First-principles data

| crystal | space group | system | theory | result |
|---|---|---|---|---|
| AsN2F5 | Immm | - | r2SCAN+D3(BJ) | density 2.626 g/cm³; mean distance to the nearest neighbour 1.568 Å; lattice constant a 3.779 Å; lattice constant b 7.821 Å; lattice constant c 8.468 Å; mean distance from the As site to its 6 nearest neighbours 1.759 Å |
| CaFeCoSi2 | I-4m2, no. 119 | - | r2SCAN | density 4.680 g/cm³; mean distance to the nearest neighbour 2.411 Å; mean distance from Fe to its 4 nearest neighbours 2.244 Å; mean distance from Co to its 4 nearest neighbours 2.244 Å |
| Zn2Sc6O | Fm-3m, no. 225 | - | r2SCAN | density 4.127 g/cm³; mean distance to the nearest neighbour 2.378 Å; lattice constant a 8.752 Å; mean distance from the Zn site to its 12 nearest neighbours 3.094 Å |
| Be2GeTiP4 | I-4 | - | HSE06 | density 3.027 g/cm³; mean distance to the nearest neighbour 2.229 Å; lattice constant a 5.219 Å; lattice constant c 10.57 Å; mean distance from the Ti site to its 4 nearest neighbours 2.385 Å |
| Rb2TlGaSe6 | Cm, no. 8 | - | PBEsol | density 5.092 g/cm³; mean distance to the nearest neighbour 2.763 Å; lattice constant a 10.71 Å; lattice constant b 7.899 Å; lattice constant c 7.088 Å; β of the conventional cell 90.62 ° |
| zircon-type LuAsO4 | - | under an applied pressure of 6 GPa | r2SCAN | density 7.167 g/cm³ |
| Cu2CdSiS2Te2 | C2, no. 5 | - | HSE06 | density 5.178 g/cm³; mean distance to the nearest neighbour 2.348 Å; lattice constant a 12.36 Å; lattice constant b 5.823 Å; lattice constant c 5.809 Å; β of the conventional cell 115.8 ° |
| Ca2BiInS5 | Cmc21 | - | HSE06 | density 4.412 g/cm³; mean distance to the nearest neighbour 2.626 Å; lattice constant a 3.969 Å; lattice constant b 17.44 Å; lattice constant c 12.28 Å; mean distance from the Ca site to its 8 nearest neighbours 3.084 Å |
| Cs2Na3LiSbAs | Pm | - | HSE06 | density 3.198 g/cm³; mean distance to the nearest neighbour 3.130 Å; lattice constant a 7.374 Å; lattice constant b 5.128 Å; lattice constant c 7.395 Å; β of the conventional cell 90.94 ° |
| Rh4Ga3Ge | P4/mmm, no. 123 | - | PBEsol | density 10.59 g/cm³; mean distance to the nearest neighbour 2.600 Å; lattice constant a 2.930 Å; lattice constant c 12.66 Å; mean distance from the Rh site to its first shell of neighbours 2.718 Å |
| NaIn2GaCl4 | P2/m, no. 10 | - | r2SCAN | density 3.389 g/cm³; mean distance to the nearest neighbour 2.967 Å; lattice constant a 7.390 Å; lattice constant b 4.216 Å; lattice constant c 7.684 Å; β of the conventional cell 108.2 ° |
| ordered Mo0.5W2.5Co | P-4m2, no. 115 | - | r2SCAN | density 16.01 g/cm³; mean distance to the nearest neighbour 2.517 Å; lattice constant a 4.911 Å; lattice constant c 4.874 Å; mean distance from Mo to its 14 nearest neighbours 2.848 Å; mean distance from W to its 14 nearest neighbours 2.846 Å |